Calculated properties

Task: estimate the r²SCAN result for ruthenium monosilicide [Pm-3m] (hydrostatic tensile loading).
Answer: interatomic distance of the most elongated Ru-Si neighbor pair at 0% average linear strain 2.523 Å, interatomic distance of the most elongated Ru-Si neighbor pair at 0.8% average linear strain 2.543 Å, interatomic distance of the most elongated Ru-Si neighbor pair at 2% average linear strain 2.573 Å and interatomic distance of the most elongated Ru-Si neighbor pair at 4% average linear strain 2.624 Å